Benchmark for hexagonal Nb5Ge3

Lattice constant c. Calculations give 5.311 Å with r2SCAN. Measurements give 5.33 Å (hexagonal, impurity phase in Nb3Ge sample) and 5.37 Å (β, Mn5Si3 type).

Lattice constant a. Calculations give 7.673 Å with r2SCAN. Measurements give 7.65 Å (hexagonal, impurity phase in Nb3Ge sample), 7.72 Å (hexagonal, impurity phase in deposited Nb3Ge, X-ray diffraction) and 7.718 Å (β, Mn5Si3 type).